First-principles data

[r²SCAN] Ta at the Σ5 symmetric tilt GB in bcc W with boundary plane (310) and tilt axis [001], substituted for W, areal solute concentration 3.15 atoms/nm²: minimum Ta-W distance = 2.71 angstrom, Bader-analysis charge state of the tantalum solute (negative = electrons gained) = 0.82 e, change in grain boundary normal expansion with respect to the clean boundary = 0.05 angstrom